Task: estimate the rev-vdW-DF2 result for the bond scission of adsorbed CHOH that gives CH* and OH* on Si-terminated MoSi₂(112) with the tetragonal crystal structure.
Answer: dTS(C-O), breaking bond 1.79 angstrom, imaginary frequency of the transition state (magnitude, rigid slab) 344 cm⁻¹, Q_ads^TS (Bader, net) -1.43 e and ΔZPE‡ (forward) -0.04 eV

Q: What does rev-vdW-DF2 give for the reaction CH3OH* → CH3* + OH* on Ru(0001) precovered with 1.9 (EtCp) per nm² (cell cross-section 1.59 nm^2) (remark: a structure isn't fully relaxed)?
A: The dTS(C-O), breaking bond is 2.46 angstrom, the imaginary frequency of the transition state (magnitude, rigid slab) is 224 cm⁻¹, the Q_ads^TS (Bader, net) is -0.51 e and the ΔZPE‡ (forward) is -0.18 eV.

Task: estimate the rev-vdW-DF2 result for HCHO* dissociation to CH₂* + O* over Si-precovered, Si-terminated CoSi₂(111) (16.1 adatoms/nm²) (cell cross-section 1.12 nm^2).
Answer: dTS(C-O), breaking bond 2.58 angstrom, imaginary frequency of the transition state (magnitude, rigid slab) 90 cm⁻¹, Q_ads^TS (Bader, net) -1.97 e and ΔZPE‡ (forward) -0.11 eV

Task: estimate the rev-vdW-DF2 result for the reaction COH* → OH* + C* on Mo/N-terminated β-Mo2N(001).
Answer: dTS(C-O), breaking bond 1.75 angstrom, imaginary frequency of the transition state (magnitude, rigid slab) 335 cm⁻¹, Q_ads^TS (Bader, net) -1.23 e and ΔZPE‡ (forward) -0.03 eV

Task: estimate the rev-vdW-DF2 result for *CH₃O → *CH₃ + *O over Cu(111).
Answer: dTS(C-O), breaking bond 2.04 angstrom, imaginary frequency of the transition state (magnitude, rigid slab) 460 cm⁻¹, Q_ads^TS (Bader, net) -0.73 e and ΔZPE‡ (forward) -0.10 eV

Task: estimate the rev-vdW-DF2 result for COOH(ads) → CO(ads) + OH(ads) on mixed-terminated (Al/Ir) IrAl(110).
Answer: dTS(C-O), breaking bond 1.57 angstrom, imaginary frequency of the transition state (magnitude, rigid slab) 151 cm⁻¹, Q_ads^TS (Bader, net) -0.75 e and ΔZPE‡ (forward) -0.07 eV

Task: estimate the rev-vdW-DF2 result for *CH₃O → *CH₃ + *O over W(110).
Answer: dTS(C-O), breaking bond 1.98 angstrom, imaginary frequency of the transition state (magnitude, rigid slab) 572 cm⁻¹, Q_ads^TS (Bader, net) -0.85 e and ΔZPE‡ (forward) -0.13 eV

Task: estimate the rev-vdW-DF2 result for CCO* → C2* + O* on Rh(111) precovered with 7.9 O/nm² (cell cross-section 1.01 nm^2) (remark: the layer rearranges into a higher form than its reference, and a lower one may exist; the search may have missed a lower arrangement of the layer).
Answer: dTS(C-O), breaking bond 1.90 angstrom, imaginary frequency of the transition state (magnitude, rigid slab) 471 cm⁻¹, Q_ads^TS (Bader, net) -1.01 e and ΔZPE‡ (forward) -0.09 eV